Formula & Case & Method & Remark & Force pulling the fragment of 1 Al and 1 Cl back (at 103.03 fs) [eV/Å] \\
\hline
rearranged form of amorphous Al2O3 with OH, then modified (OH replaced by Cl: 5.4 per nm²) & recoil ejection of AlCl from the surface, kick along the outward normal to the group fragment of 1 Al and 1 Cl as a whole with ligands that it shared with its neighbours, which has 3 Al-O and 1 Cl-Al bonds to the surface and whose Al lies 3.80 Å below the highest atom, 1.11 nm² cell at 0 K, one trajectory after a recoil of 28.84 eV & r²SCAN molecular dynamics & a learned potential made the glass & 0.36 \\